Within optB86b-vdW, Zr2CoSi2 (space group C2/m) (+1.6% axial strain in the [010] direction) is found to have a density of states within about 0.2 eV of the Fermi level of 0.717 states/eV per atom.

Y3InS6 (space group R3) was studied in PBEsol, where its static dielectric constant equals 18.

Within r²SCAN, ZrGeO4 (space group Cmmm) (biaxial ε_∥ = +1.5%, (001) plane) is found to have an energy relative to the unstrained cell of 5.415 meV/atom and a mean in-plane stress, positive in tension of 5.543 GPa.

HfPtS4 (space group P-3m1) (biaxial ε_∥ = +2%, (0001) plane) was studied in HSE06+D3, where its strain normal to the (0001) plane equals -1.527 %.